rev-vdW-DF2 run on BCl3 adsorbed on the clean TiN(100) surface, molecular adsorbate, areal density 0.86 nm⁻² finished: shortest bond from adsorbate Cl to surface Ti = 2.50 Å
r2SCAN+rVV10 run on PCl3 adsorbed on bare anatase TiO2(101), coverage 0.86 per nm², intact (remark: at best metastable, as a reacted form is lower in r2SCAN+rVV10) finished: shortest bond from adsorbate Cl to surface Ti = 2.95 Å, largest change in phosphorus-chlorine bond length on adsorption = 0.035 Å